Computed values

Task: estimate the LAK on r2SCAN geometries result for an O atom (bonded to 1 In and 2 Ga; 3.80 Å from the defect) at an O vacancy holding one H (charge -1; as H on metal; the missing O was bonded to 2 Ga and 2 Zn; nearest metals Ga at 1.8 Å, Zn at 2.5 Å, Ga at 2.9 Å, In at 3.3 Å and Zn at 3.5 Å) in InGaZnO4 (amorphous, low density, 5.24 g/cm³) (remark: such values missed their lab check; a learned potential made the glass; it may ionize in a larger cell; metals trap two of the electrons, and in HSE06 such forms are almost never as stable as charge +1; includes a lasting rearrangement of the glass).
Answer: ¹⁷O QCC (C_Q) 4.98 MHz